DFT results

We ran r²SCAN on the Al_N substitution in the TiN(001)/amorphous HfO2/TiN(001) sandwich containing 5.2 extra O per nm² (0.7 Å from the electrode's outer plane at interface 1, at a site bonded to 1 Hf + 5 Ti, 8.6×10¹³ per cm²) (remark: one site in one model; the defect moves or rebonds away from this site; includes another atom's leaving its site) and found that its shortest bond distance from the Al atom, to a neighboring O is 1.74 angstrom and its aluminum Bader charge is 1.99 e.